We ran r2SCAN on Y₂CN₃Cl (space group Cmmm, #65) and found that its electron effective mass m_e* along the b direction is 0.66 m_0, its effective mass of electrons along the crystallographic c axis is 0.85 m_0 and its electron effective mass along the a axis is 1.0 m_0. When VAcSrO₄ (space group I4mm, #107) is calculated with r2SCAN+U, the in-plane (ab) electron effective mass is 0.58 m_0. We ran r2SCAN+U on MgMnSiO5 (space group P-1) and found that its conduction-band effective mass at 16° from the c axis is 6.3 m_0, its electron effective mass at 7° from the a axis is 9.8 m_0 and its electron effective mass m* along a direction tilted 11° from the reciprocal axis b* is 15 m_0. When K(HF)2(AsF6) (space group C2/m) is calculated with r2SCAN, the electron effective mass m_e* along the b direction is 0.96 m_0, the electron effective mass at 4° from the a axis is 1.1 m_0 and the electron effective mass at 4° from c* is 1.4 m_0. When MgCdTe2 (space group P3m1) is calculated with r2SCAN+rVV10, the in-plane (ab) electron effective mass is 0.29 m_0 and the effective mass of electrons along the crystallographic c axis is 0.46 m_0. When C₃₄H₄₂Cl₂N₂ (space group P-1, #2) is calculated with r2SCAN+rVV10, the electron mass 14° off the [10−1] direction is 6.4 m_0 and the electron mass 17° off the [101] direction is 18 m_0. When SnCdK₂Cl₆ (space group R3, #146) is calculated with r2SCAN+rVV10, the in-plane (ab) electron effective mass is 0.50 m_0 and the effective mass of electrons along the crystallographic c axis is 0.49 m_0. We ran r2SCAN on PtBaO₂ (space group Cmcm, #63) and found that its effective mass of electrons along the crystallographic c axis is 0.32 m_0, its electron effective mass along the a axis is 0.65 m_0 and its electron effective mass m_e* along the b direction is 1.8 m_0.